Calculated properties

When an iron interstitial defect in galena (lead(II) sulfide) in Fm-3m, no. 225 (at the chemical-potential limit giving the lowest formation energy, Δμ(Fe) = 0 eV (elemental reference)) is calculated with r2SCAN+rVV10 with HSE06 band edges (remark: a lower state may be missing; not checked against measurements), the charge-state +3 formation energy (E_F at the VB maximum) is 0.52 eV, the charge-state +2 formation energy (E_F at the VB maximum) is 0.67 eV, the charge-state +1 formation energy (E_F at the VB maximum) is 1.35 eV and the energy of defect formation with the Fermi level at the gap centre is 1.47 eV.
When Gd on Nb's site in ferroelectric LiNbO3 in R3c (in the growth that favours it most, with chemical potentials relative to the elements of -8.47 eV for Gd and -7.72 eV for Nb) is calculated with r2SCAN with HSE06 band edges (remark: the guest's 4f shell is frozen; not checked against measurements), the charge-state +4 formation energy (E_F at the VB maximum) is -0.34 eV, the charge-state +3 formation energy (E_F at the VB maximum) is 0.87 eV, the charge-state +2 formation energy (E_F at the VB maximum) is 2.05 eV, the charge-state +1 formation energy (E_F at the VB maximum) is 3.66 eV, the charge-state 0 formation energy (E_F at the VB maximum) is 5.24 eV and the charge-state -2 formation energy (E_F at the VB maximum) is 7.39 eV.
When interstitial H in α-NbO2 in I41/a (in the growth that favours it most, with chemical potentials relative to the elements of -0.71 eV for H) is calculated with r2SCAN with HSE06 band edges (remark: a lower state may be missing; not checked against measurements), the charge-state +1 formation energy (E_F at the VB maximum) is 0.48 eV and the energy of defect formation with the Fermi level at the gap centre is 1.23 eV.
We ran r2SCAN with HSE06 band edges + a hydrogenic model with r2SCAN's band mass on Te on As's site in luzonite Ga3AlAs4 in P-43m (an ordered alloy, in the growth that favours it most, with chemical potentials relative to the elements of -0.89 eV for Te and -0.9 eV for As) (remark: not checked against measurements) and found that its charge-state 0 formation energy (E_F at the VB maximum) is 1.33 eV.
When a beryllium dopant on a dysprosium site in cubic dysprosia (Wyckoff 8a site with 6 O neighbours, mean distance 2.28 Å, under the most favourable growth conditions, Δμ_Be = -4.85 eV and Δμ_Dy = -7.83 eV relative to the elemental phases) is calculated with r2SCAN with HSE06 band edges + a polaron self-interaction correction (remark: the guest's 4f shell is frozen; not checked against measurements), the charge-state 0 formation energy (E_F at the VB maximum) is 3.66 eV.
When a silver dopant on a gallium site in ordered Ga0.875Al0.125As in F-43m, no. 216 (ordered alloy, site 24g, 4 × As at ⟨d⟩ = 2.46 Å, defect-favouring growth conditions, Δμ(Ag) = 0 eV and Δμ(Ga) = -0.9 eV vs. the elements) is calculated with r2SCAN with HSE06 band edges (remark: not checked against measurements), the charge-state 0 formation energy (E_F at the VB maximum) is 2.02 eV, the charge-state -1 formation energy (E_F at the VB maximum) is 2.26 eV, the charge-state -2 formation energy (E_F at the VB maximum) is 2.92 eV and the energy of defect formation with the Fermi level at the gap centre is 1.44 eV.
We ran r2SCAN with HSE06 band edges on a palladium interstitial defect in boron carbide in Cm, no. 8 (at the chemical-potential limit giving the lowest formation energy, Δμ(Pd) = -0.34 eV (elemental reference)) (remark: a lower state may be missing; not checked against measurements) and found that its charge-state +1 formation energy (E_F at the VB maximum) is 5.21 eV, its charge-state 0 formation energy (E_F at the VB maximum) is 6.06 eV, its charge-state -1 formation energy (E_F at the VB maximum) is 9.76 eV, its charge-state -2 formation energy (E_F at the VB maximum) is 12.78 eV, its charge-state -3 formation energy (E_F at the VB maximum) is 16.84 eV and its energy of defect formation with the Fermi level at the gap centre is 6.06 eV.
We ran r2SCAN+rVV10 with HSE06 band edges + a hydrogenic model with r2SCAN's band mass on a silicon interstitial defect in rhombohedral bismuth(III) telluride (at the chemical-potential limit giving the lowest formation energy, Δμ(Si) = 0 eV (elemental reference)) (remark: a lower state may be missing; not checked against measurements) and found that its charge-state +1 formation energy (E_F at the VB maximum) is 1.37 eV and its charge-state 0 formation energy (E_F at the VB maximum) is 2.21 eV.
When a cadmium dopant on an antimony site in BiSbTe3 in P2/m, no. 10 (chemically ordered alloy, growth conditions giving the lowest formation energy, Δμ(Cd) = -1.03 eV, Δμ(Sb) = -0.33 eV with respect to elemental Cd and Sb) is calculated with r2SCAN+rVV10 with HSE06 band edges (remark: an unsure finite-size correction; not checked against measurements), the charge-state -1 formation energy (E_F at the VB maximum) is 0.43 eV and the energy of defect formation with the Fermi level at the gap centre is 0.13 eV.
When a rhodium dopant on a barium site in tetragonal BTO (best-case growth conditions for incorporation, μ_Rh = 0 eV and μ_Ba = -5.35 eV with the elemental standard states as zero) is calculated with r2SCAN with HSE06 band edges (remark: the perfect host is probably unstable at 0 K; not checked against measurements), the charge-state +3 formation energy (E_F at the VB maximum) is -1.28 eV, the charge-state +2 formation energy (E_F at the VB maximum) is -0.69 eV, the charge-state +1 formation energy (E_F at the VB maximum) is 0.18 eV, the charge-state 0 formation energy (E_F at the VB maximum) is 2.31 eV, the charge-state -1 formation energy (E_F at the VB maximum) is 4.77 eV and the energy of defect formation with the Fermi level at the gap centre is 1.84 eV.
We ran r2SCAN with HSE06 band edges on a silver interstitial defect in rhombohedral yttrium oxyfluoride in R-3m, no. 166 (at the chemical-potential limit giving the lowest formation energy, Δμ(Ag) = 0 eV (elemental reference)) (remark: a lower state may be missing; an unsure finite-size correction; not checked against measurements) and found that its charge-state +3 formation energy (E_F at the VB maximum) is -0.88 eV.
We ran HSE06 hybrid DFT on an iridium dopant on an aluminum site in ordered Ga0.75Al0.25P in P-43m, no. 215 (ordered alloy, chemical potentials referenced to the elemental phases) (remark: a lower state may be missing; a hybrid suits this metal reservoir poorly; not checked against measurements) and found that its charge-state +1 formation energy (E_F at the VB maximum) is 1.54 eV and its charge-state 0 formation energy (E_F at the VB maximum) is 2.56 eV.
We ran r2SCAN with HSE06 band edges on interstitial K in cubic Sc2O3 in Ia-3 (in the growth that favours it most, with chemical potentials relative to the elements of 0 eV for K) (remark: a lower state may be missing; not checked against measurements) and found that its charge-state +1 formation energy (E_F at the VB maximum) is 0.77 eV, its charge-state 0 formation energy (E_F at the VB maximum) is 5.47 eV and its energy of defect formation with the Fermi level at the gap centre is 3.61 eV.
When a silicon interstitial defect in ordered Ga0.25Al0.75P in P-43m, no. 215 (alloy with ordered site occupancies, growth conditions best suited to forming the defect, μ_Si − μ_Si(elemental) = 0 eV) is calculated with r2SCAN with HSE06 band edges (remark: a lower state may be missing; not checked against measurements), the charge-state +2 formation energy (E_F at the VB maximum) is 1.78 eV, the charge-state +1 formation energy (E_F at the VB maximum) is 3.05 eV, the charge-state 0 formation energy (E_F at the VB maximum) is 4.31 eV, the charge-state -1 formation energy (E_F at the VB maximum) is 6.55 eV and the energy of defect formation with the Fermi level at the gap centre is 4.09 eV.
When a calcium dopant on a cadmium site in ordered Mg0.75Cd0.25Te in P-43m, no. 215 (chemically ordered alloy, growth conditions giving the lowest formation energy, Δμ(Ca) = -2.79 eV, Δμ(Cd) = 0 eV with respect to elemental Ca and Cd) is calculated with r2SCAN+rVV10 with HSE06 band edges (remark: not checked against measurements), the charge-state +2 formation energy (E_F at the VB maximum) is 1.69 eV, the charge-state 0 formation energy (E_F at the VB maximum) is 0.86 eV and the energy of defect formation with the Fermi level at the gap centre is 0.86 eV.
When a potassium dopant on an indium site in bixbyite indium(III) oxide (Wyckoff 8a site with 6 O neighbours, mean distance 2.18 Å, under the most favourable growth conditions, Δμ_K = -2.09 eV and Δμ_In = -2.98 eV relative to the elemental phases) is calculated with r2SCAN with HSE06 band edges (remark: not checked against measurements), the charge-state +1 formation energy (E_F at the VB maximum) is 3.96 eV.
When Ir on Mo's site in 3R-MoS2 in R3m (in the growth that favours it most, with chemical potentials relative to the elements of -0.39 eV for Ir and -1.77 eV for Mo) is calculated with r2SCAN+rVV10 with HSE06 band edges (remark: not checked against measurements), the charge-state +3 formation energy (E_F at the VB maximum) is 2.95 eV, the charge-state +2 formation energy (E_F at the VB maximum) is 2.56 eV, the charge-state +1 formation energy (E_F at the VB maximum) is 2.43 eV, the charge-state 0 formation energy (E_F at the VB maximum) is 2.99 eV, the charge-state -1 formation energy (E_F at the VB maximum) is 3.82 eV and the charge-state -2 formation energy (E_F at the VB maximum) is 5.26 eV.
When a manganese dopant on an aluminum site in CuAu-ordered Ga0.5Al0.5As in P-4m2, no. 115 (chemically ordered alloy, growth conditions giving the lowest formation energy, Δμ(Mn) = -0.51 eV, Δμ(Al) = -0.73 eV with respect to elemental Mn and Al) is calculated with r2SCAN with HSE06 band edges (remark: not checked against measurements), the charge-state +1 formation energy (E_F at the VB maximum) is 1.06 eV, the charge-state 0 formation energy (E_F at the VB maximum) is 1.22 eV, the charge-state -1 formation energy (E_F at the VB maximum) is 1.55 eV and the energy of defect formation with the Fermi level at the gap centre is 0.62 eV.
We ran HSE06 hybrid DFT on a titanium dopant on a carbon site in silicon carbodiimide nitride in Aea2, no. 41 (μ_i = μ_i(pure element) for every species) (remark: a hybrid suits this metal reservoir poorly; not checked against measurements) and found that its charge-state -3 formation energy (E_F at the VB maximum) is 13.58 eV and its charge-state -4 formation energy (E_F at the VB maximum) is 19.28 eV.
We ran r2SCAN with HSE06 band edges on Pt on Zn's site in Zn4SeS3 in P-43m (an ordered alloy, in the growth that favours it most, with chemical potentials relative to the elements of -0.2 eV for Pt and -1.07 eV for Zn) (remark: not checked against measurements) and found that its charge-state +2 formation energy (E_F at the VB maximum) is 1.42 eV, its charge-state +1 formation energy (E_F at the VB maximum) is 1.40 eV, its charge-state 0 formation energy (E_F at the VB maximum) is 2.22 eV, its charge-state -1 formation energy (E_F at the VB maximum) is 4.00 eV, its charge-state -2 formation energy (E_F at the VB maximum) is 6.61 eV and its energy of defect formation with the Fermi level at the gap centre is 2.22 eV.
When an iridium dopant on a boron site in Al7BN8 in Cm, no. 8 (chemically ordered alloy, growth conditions giving the lowest formation energy, Δμ(Ir) = 0 eV, Δμ(B) = -1.72 eV with respect to elemental Ir and B) is calculated with r2SCAN with HSE06 band edges (remark: the host itself is unstable; the chemical potentials are unsure; not converged with the cell's size; not checked against measurements), the charge-state +2 formation energy (E_F at the VB maximum) is -0.66 eV, the charge-state +1 formation energy (E_F at the VB maximum) is 0.69 eV, the charge-state 0 formation energy (E_F at the VB maximum) is 2.67 eV, the charge-state -1 formation energy (E_F at the VB maximum) is 5.80 eV, the charge-state -2 formation energy (E_F at the VB maximum) is 9.75 eV and the charge-state -3 formation energy (E_F at the VB maximum) is 14.26 eV.
We ran HSE06 hybrid DFT on a copper interstitial defect in rhombohedral antimony(III) telluride in R-3m, no. 166 (μ_i = μ_i(pure element) for every species) (remark: an unsure finite-size correction; a lower state may be missing; not checked against measurements) and found that its charge-state +1 formation energy (E_F at the VB maximum) is 0.19 eV.
We ran r2SCAN with HSE06 band edges on a beryllium dopant on a zinc site in ordered Mg0.125Zn0.875Se in F-43m, no. 216 (ordered alloy, site 24g, 4 × Se at ⟨d⟩ = 2.46 Å, defect-favouring growth conditions, Δμ(Be) = -0.17 eV and Δμ(Zn) = 0 eV vs. the elements) (remark: not checked against measurements) and found that its charge-state +2 formation energy (E_F at the VB maximum) is 0.98 eV, its charge-state 0 formation energy (E_F at the VB maximum) is 0.22 eV and its energy of defect formation with the Fermi level at the gap centre is 0.22 eV.
We ran r2SCAN with HSE06 band edges on W on Al's site in rhombohedral LaAlO3 in R-3c (in the growth that favours it most, with chemical potentials relative to the elements of 0 eV for W and -3.34 eV for Al) (remark: not checked against measurements) and found that its charge-state +3 formation energy (E_F at the VB maximum) is -7.95 eV, its charge-state +2 formation energy (E_F at the VB maximum) is -4.94 eV, its charge-state +1 formation energy (E_F at the VB maximum) is -1.46 eV, its charge-state 0 formation energy (E_F at the VB maximum) is 2.51 eV, its charge-state -1 formation energy (E_F at the VB maximum) is 7.75 eV and its energy of defect formation with the Fermi level at the gap centre is 0.03 eV.